{"compound": "SrSbAsO6", "space_group": "P-31c, no. 163", "method": "LDA", "remark": "doubtful: it includes the strain energy of another functional's geometry", "E_f [eV/atom]": -2.03}
{"compound": "Li2HgSnS2Te2", "space_group": "C2, no. 5", "method": "OFR2", "remark": "doubtful: it includes the strain energy of another functional's geometry", "E_f [eV/atom]": -0.64}
{"compound": "Ag2CdPbSSe3", "space_group": "Amm2, no. 38", "method": "MS0", "remark": "doubtful: it includes the strain energy of another functional's geometry", "E_f [eV/atom]": -0.20}
{"compound": "LiAuAl2Se4", "space_group": "I-42m", "method": "HSE06", "E_f [eV/atom]": -0.91}
{"compound": "WMn2Zn", "space_group": "P4/mmm", "method": "HSE06", "remark": "doubtful", "E_f [eV/atom]": 0.24}
{"compound": "HfPt2P2", "space_group": "P-3m1", "method": "PBEsol", "E_f [eV/atom]": -0.78}
{"compound": "Hg2InBi5", "space_group": "Cm, no. 8", "method": "HSE06", "remark": "doubtful: it includes the strain energy of another functional's geometry", "E_f [eV/atom]": 0.10}
{"compound": "CdGeO3", "space_group": "R-3c, no. 167", "method": "PBEsol", "E_f [eV/atom]": -1.44}
{"compound": "Hg3Ag", "space_group": "Pmm2", "method": "HSE06", "E_f [eV/atom]": 0.05}
{"compound": "C26H16Se2", "space_group": "P2/c, no. 13", "method": "r²SCAN+D3(BJ)", "E_f [eV/atom]": 0.01}
{"compound": "Li2GeTe3", "space_group": "P1, no. 1", "method": "WC", "remark": "doubtful: it includes the strain energy of another functional's geometry", "E_f [eV/atom]": -0.46}
{"compound": "BaSr3Ti4O12", "space_group": "Amm2", "method": "BLYP", "remark": "doubtful: it includes the strain energy of another functional's geometry", "E_f [eV/atom]": -3.34}
{"compound": "Hf2Zr2Se7Te", "space_group": "Pm", "method": "r²SCAN+rVV10", "remark": "doubtful: it includes the strain energy of another functional's geometry", "E_f [eV/atom]": -1.49}
{"compound": "AgAu3In4O8", "space_group": "R-3m, no. 166", "method": "BLYP", "remark": "doubtful: it includes the strain energy of another functional's geometry", "E_f [eV/atom]": -1.03}
{"compound": "Cu3AgHf2S4Se2", "space_group": "P1", "method": "PET-OMat-S (machine-learned potential)", "E_f [eV/atom]": -0.69}
{"compound": "Ru2CoAl3", "space_group": "P4/mmm, no. 123", "method": "r2SCAN", "E_f [eV/atom]": -0.66}